{"formula": "4H-SiC", "sg": "P63mc", "case": "Be on Si's site next to vanadium (V, which isn't a vacancy) on Si's site, 4H polytype, charge 0, spin 1/2, on the hexagonal site of Si and the quasi-cubic site of Si, about C1 symmetry, nucleus: C with 4 Si at 1.89 to 1.90 Å, 2.97 Å from the atom with the most spin", "xc": "DD-PBE0 on HSE06 geometries", "isotropic HFCC for ¹³C [MHz]": 10.5, "axial component b of the carbon-13 hyperfine tensor (A∥ = a + 2b) [MHz]": 7.45, "N↑ − N↓ in the atom's Voronoi cell [electrons]": 0.065}
{"formula": "cubic diamond (carbon)", "case": "sulfur on a lattice site neighboring a single vacancy, charge -1, spin 1/2, about D3d symmetry, nucleus: C with 4 C at 1.54 to 1.56 Å, 4.42 Å from the atom with the most spin, mean of 6 alike", "xc": "hybrid DFT (HSE06)", "isotropic HFCC for ¹³C [MHz]": 7.67, "axial component b of the carbon-13 hyperfine tensor (A∥ = a + 2b) [MHz]": 1.08, "N↑ − N↓ in the atom's Voronoi cell [electrons]": 0.009, "s-orbital spin population in the atom's PAW sphere [electrons]": 0.001, "p-orbital spin population in the atom's PAW sphere [electrons]": 0.004}